Simulation summary

When Hg3SbBr2Cl [Pm, no. 6] is calculated with r2SCAN+rVV10, the lightest principal electron mass is 0.07 m0, the m*e along the heaviest axis is 0.80 m0, the electron DOS mass is 0.24 m0, the vertical energy gap from the conduction band edge to the next band up is 0.89 eV, the minimum interband spacing to the next-higher band over near-edge electron states is 0.81 eV and the energy separation between the CBM and the opposite-spin conduction band edge is 0.00 eV.
When BeAs2 [I4122] is calculated with r2SCAN, the lightest principal electron mass is 0.29 m0, the m*e along the heaviest axis is 0.45 m0, the vertical energy gap from the conduction band edge to the next band up is 1.22 eV, the minimum interband spacing to the next-higher band over near-edge electron states is 0.75 eV, the energy separation between the CBM and the opposite-spin conduction band edge is 0.00 eV and the hole effective mass in the lightest direction is 0.24 m0.
We ran r2SCAN on BaSn2P2 [R-3m, no. 166] and found that its lightest principal electron mass is 0.24 m0, its m*e along the heaviest axis is 0.96 m0, its electron DOS mass is 0.88 m0, its vertical energy gap from the conduction band edge to the next band up is 0.98 eV, its minimum interband spacing to the next-higher band over near-edge electron states is 0.58 eV and its energy separation between the CBM and the opposite-spin conduction band edge is 0.00 eV.
When BiInSe [Pnma, no. 62] is calculated with r2SCAN+rVV10, the lightest principal electron mass is 0.11 m0, the m*e along the heaviest axis is 0.19 m0, the vertical energy gap from the conduction band edge to the next band up is 0.77 eV, the minimum interband spacing to the next-higher band over near-edge electron states is 0.59 eV, the energy separation between the CBM and the opposite-spin conduction band edge is 0.00 eV and the hole effective mass in the lightest direction is 0.54 m0.